Q: What does r²SCAN give for Al₃KCs₂F₁₂ (space group R3̄m)?
A: The net moment is 0.00 μB per atom.

Q: What does PBE give for Ir₂Ta₃Si₃ (space group Cmcm)?
A: The net moment is 0.00 μB per atom.

Q: What does r²SCAN give for MnLiNaS₂ (space group P3m1)?
A: The net moment is 0.00 μB per atom.

Q: What does PBE give for antiperovskite Ni₃FeN?
A: The net moment is 0.00 μB per atom.
As measured, (Fe0.25Ni0.75)4N (alloy, γ' perovskite-type, Pm-3m) has a saturation moment per atom of 0.678 μB (powder, 80 K, vibrating sample magnetometer).

Q: What does r²SCAN+rVV10 give for AgY2CuTe4 (space group P3m1)?
A: The net moment is 0.00 μB per atom.

Task: estimate the r²SCAN result for RhSe₂ (space group P3̄m1).
Answer: net moment 0.00 μB per atom

Task: estimate the r²SCAN result for TcNb₄Si₃ (space group I4/mcm).
Answer: net moment 0.00 μB per atom

Task: estimate the r²SCAN+rVV10 result for TiBr₂ (space group P3̄m1).
Answer: net moment 0.00 μB per atom

Q: What does r²SCAN give for LuLiK₂Sb₂ (space group P4̄m2)?
A: The net moment is 0.00 μB per atom.

Task: estimate the r²SCAN result for RhRuY₂ (space group Fm3̄m).
Answer: net moment 0.00 μB per atom

Q: What does PBE give for Rh₂SF (space group P6̄m2)?
A: The net moment is 0.00 μB per atom.

Task: estimate the r²SCAN+rVV10 result for CuRbCl₃ (space group Pbcn).
Answer: net moment 0.00 μB per atom

Q: What does r²SCAN+rVV10 give for benitoite-type TlGe₃TaO₉?
A: The net moment is 0.00 μB per atom.

Q: What does r²SCAN give for ScTaCo4Sn2 (space group P4/mmm)?
A: The net moment is 0.50 μB per atom.

Q: What does r²SCAN+U give for MoP₂O₈ (space group C2)?
A: The net moment is 0.00 μB per atom.

Task: estimate the r²SCAN result for NdRh6InB2 (space group Fm-3m) (remark: 4f moments left out; the magnetic order is undecided).
Answer: net moment 0.11 μB per atom